DFT results

When the adsorbed product of the step O-AlEt2* → O-Al(CH2CH2)* + C2H6 (earlier: AlEt3 monomer binds at O-H and loses Et as C2H6) on hydroxylated α-cristobalite SiO2(101) (single silanols, 4.9 OH/nm²) (θ = 0.61 nm⁻²) is calculated with r2SCAN on r2SCAN+rVV10 geometries (remark: the product may have lower forms), the vacuum-level shift upon adsorption (vs. the adsorbate-free surface) is 0.20 eV. When intact adsorbed ZrCl4 on fluorinated (-111) surface of monoclinic HfO2 with 18.3 F atoms per nm² (θ = 0.76 nm⁻²) is calculated with r2SCAN on r2SCAN+rVV10 geometries (remark: the surface is metastable, as it has a lower form; partly dissociated, with a bond stretched by over 18%), the vacuum-level shift upon adsorption (vs. the adsorbate-free surface) is 0.42 eV.